Simulation summary

Within r²SCAN, a (110)-oriented surface of TiHfC2 [P4/mmm] (film thickness 8.9 Å) (remark: doubtful: it includes the strain energy of another functional's geometry) is found to have a specific surface energy of 1.74 J m-2.
A (100)-oriented surface of Si2CGe [Pmn2_1] (film thickness 10.0 Å) was studied in GGA-PBE, where its specific surface energy equals 0.45 J m-2.
Within r2SCAN+D3(BJ), a (0001)-oriented surface of phenacite-type Ge3N4 (film thickness 7.8 Å) (remark: doubtful: it includes the strain energy of another functional's geometry) is found to have a specific surface energy of 2.43 J m-2.
A (10-10)-oriented surface of InSc2N3 [P-3m1] (film thickness 8.4 Å) was studied in GGA-PBEsol, where its specific surface energy equals 2.92 J m-2.
A (10-10)-oriented surface of GaN (film thickness 5.5 Å) was studied in GGA-PBEsol, where its specific surface energy equals 1.62 J m-2.
The (001) surface of tetragonal WSi2 [I4/mmm] (3.9 Å film) was studied in GGA-PBEsol, where its specific surface energy equals 2.68 J m-2.
Within LDA, a (11-20)-oriented surface of Ge3SSeTe [P3m1] (film thickness 4.0 Å) (remark: doubtful: it includes the strain energy of another functional's geometry) is found to have a specific surface energy of 0.36 J m-2.
Within GGA-PBE, a (0001)-oriented surface of C40 TaSi2 [P6_222] (film thickness 10.9 Å) (remark: doubtful: it includes the strain energy of another functional's geometry) is found to have a specific surface energy of 2.38 J m-2.
A (111)-oriented surface of L12 Pd3Au (film thickness 9.1 Å) was studied in PET-OMat-S (machine-learned potential), where its specific surface energy equals 1.20 J m-2.
A (110)-oriented surface of fluorite-type NiSi2 (film thickness 7.7 Å) was studied in r²SCAN (remark: doubtful: it includes the strain energy of another functional's geometry), where its specific surface energy equals 1.27 J m-2.
A (11-20)-oriented surface of Zn4CdSe5 [R3m] (film thickness 8.1 Å) was studied in PET-OMAD-S (machine-learned potential), where its specific surface energy equals 0.35 J m-2.
Within MACE-MPA-0 (machine-learned potential), a (110)-oriented surface of AuRbO [I4/mmm] (film thickness 20.9 Å) is found to have a specific surface energy of 0.18 J m-2.
Within PET-MAD-S 1.6 (machine-learned potential), a (100)-oriented surface of orthorhombic RuB2 (film thickness 8.6 Å) is found to have a specific surface energy of 2.90 J m-2.
Within SevenNet-l3i5+D3(BJ) (machine-learned potential), the (11-20) surface of MgZnO2 [R-3m] (4.6 Å film) is found to have a specific surface energy of 2.22 J m-2.
Within GGA-PBEsol, a (111)-oriented surface of cuprite (Cu2O) (film thickness 4.9 Å) is found to have a specific surface energy of 0.91 J m-2.
Within SevenNet-l3i5 (machine-learned potential), a (110)-oriented surface of rocksalt NbC (film thickness 11.0 Å) is found to have a specific surface energy of 2.47 J m-2. When NbC (Fm-3m) is measured, the mean surface energy is 2.35 J/m².